compound & space group & theory & result \\
\hline
Cs2KNaAu2As2 & Pm & HSE & K–neighbour distance averaged over the 15 closest atoms 4.033 angstrom; Cs–neighbour distance averaged over the 15 closest atoms 3.928 angstrom \\
KLiCdO2 & C2/m & HSE & K–neighbour distance averaged over the 15 closest atoms 3.165 angstrom \\